{"formula": "pristine Al(111)", "case": "band of the bend of CH bonded to two C and Ru (mixed with the C-C stretch of CH bonded to two C and Ru; the 4th highest in wavenumber of 6 such; 2 modes per cell) at the reacting site after the step RuCp2 → Ru(C5H5)* + C5H5*, A_cell = 1.1 nm²", "xc": "PBEsol", "remark": "such values missed their lab check in r2SCAN+rVV10; the product may have lower forms", "intensity-weighted average harmonic wavenumber [cm⁻¹]": 982}
{"formula": "substrate-free Hf0.5Zr0.5O2 film with a thickness of 8 cation layers, cut parallel to the (011) plane of the polar Pca21 crystal", "case": "spontaneous polarization along c, Hf/Zr/Hf/Zr plane sequence, top and bottom surfaces each with 1 NH3 added per 37 Å²", "xc": "r²SCAN+rVV10", "remark": "not checked against measurements; the bare film is only metastable; it may have no barrier to the lower form; sensitive to the arrangement of H; only metastable", "Δ(E_vac − E_VBM) relative to the bare film (bulk VBM, mean of the two faces) [eV]": 0.33}